First-principles data

Y diffusing along the (10-12)[1-210] STGB of hcp Ru
functional: RPBE
remark: the same calculation in r2SCAN missed its lab check
ΔE_seg (reference: most stable solute site in bulk Ru, negative = segregation favored): -1.42 eV